First-principles data

Crystal & Case & Functional & Remark & Ir 4f7/2 core-electron binding energy (CEBE) from E_F on a scale anchored to one measured line [eV] & Ir 4f7/2 core-level shift with respect to the substrate line [eV] \\
\hline
uncovered (111) face of iridium & surface Ir atom (bonded to 9 Ir, and to Cl of the adsorbate; level with the adsorbate-free surface's top heavy atom; one of 6 alike) beside reacted SOCl2 (split into OS (on Ir) and 2 × Cl (on Ir)), coverage = 0.98/nm2 & PBEsol ΔSCF on r2SCAN+rVV10 geometries & other products may be lower & 60.46 & -0.35 \\